Computed values

Th2CBr (space group R-3m) by r2SCAN+rVV10 → B_0 80 GPa
CeTh7O16 (space group Fmmm) by r2SCAN → modulus of elasticity in shear 91 GPa, elastic modulus 237 GPa
Tl9GaTi3O12 (space group P21) by HSE06 → computed energy gap 2.6 eV
CdBeTe2 (space group Pna21) by HSE06 → computed minimum vertical gap between the valence and conduction bands 2.74 eV
LaCuI4 (space group P4/nbm), (001) surface by r2SCAN+D4 → ionization potential (IP) 5.8 eV
PtS (space group P42/m) by r2SCAN → B_0 159 GPa
Zr3Pd4P3(302) slab (space group Pnma) by r2SCAN → surface energy 1.8 J/m^2
calcium metatantalate(100) slab (space group Pbcn), against: InP by band alignment (HSE06, as a correction to r2SCAN) → E_CBM − E_CBM(InP) at the HSE06 level 5.44 eV, HSE06 hole injection barrier from InP -0.77 eV, minimum band offset relative to InP (HSE06) -0.77 eV
HgCdAl4Te8 (space group C2), carriers: holes by HSE06 with spin-orbit coupling where it matters, at 300 K → m*_DOS,h (HSE06) 0.40 m_e
In2GaAs3 (space group Cmc21) by HSE06 → computed energy gap 0.7 eV
La3Ti20N30 (space group P2/m) by r2SCAN → volume 12 A^3/atom
aluminum arsenide (space group P63mc) by r2SCAN+rVV10 → theoretical density 3.72 g cm⁻³, E_hull (compound itself excluded from the hull) -605 meV/atom, E_coh per atom 4.01 eV/atom [observed: AlAs (F-43m): cohesive energy = 3.78 eV per atom; AlAs (phase not stated): density = 3760 kg/m³ (4 K)]
Zr2GeAsSeS (space group P-4m2) by LDA → B_0 128 GPa
BaSnO3 (space group P63/mmc) by r2SCAN → theoretical density 6.69 g cm⁻³, E_hull (compound itself excluded from the hull) 77 meV/atom, E_coh per atom 5.15 eV/atom [observed: BaSnO3 (perovskite type, Pm-3m): density = 7.232 g/cm³ (X-ray cell volume)]
Hf16AgC12S8 (space group R3m) by r2SCAN → B_0 91 GPa
T2-MgAl2C2 by r2SCAN → theoretical density 2.98 g cm⁻³, E_hull (compound itself excluded from the hull) -35 meV/atom, E_coh per atom 5.01 eV/atom